Simulation summary

CuSiF₆ (copper(II) hexafluorosilicate) (P1̄), neutral Va_F (site 1 of 3), pure-element reservoirs, 32-atom supercell by r2SCAN (remark: doubtful) → formation energy 3.54 eV